| compound | symmetry | theory | volume [Å³ per atom] |
|---|---|---|---|
| AgMn2GaTe4 | I-42m | DFT (PBEsol) | 29 |
| ordered Sc$_{0.75}$Al$_{0.25}$N | R-3m | DFT (PBEsol) | 10 |
| CdThF$_{6}$ | Fm-3m | hybrid DFT (HSE06) | 22 |
| Mg4Pt3AuSb4 | P-43m | PET-OMAD-S (machine-learned potential) | 21 |
| ordered Ca$_{3}$Mg$_{0.5}$Cd$_{1.5}$Ga | I4mm | SevenNet-0 (machine-learned potential) | 28 |
| K3Cu3As2 | R-3m | r²SCAN+rVV10 | 24 |
| Pb$_{3}$S$_{4}$ | Pbam | r²SCAN-L | 27 |
| Pb$_{4}$CGe$_{3}$ | P-4m2 | hybrid DFT (HSE06) | 28 |